At the GGA-PBE level, beta-silicon nitride (+2% biaxial strain in the (0001) plane, other dimensions held) shows a hole mass (harmonic mean over directions) of 1.136 m_e and a mean in-plane stress, positive in tension of 10.85 GPa.
According to r²SCAN, ordered Zn0.5Cd0.5Se (P3m1) (+3.6% biaxial strain in the (0001) plane, other dimensions held) has a hole mass (harmonic mean over directions) of 0.279 m_e.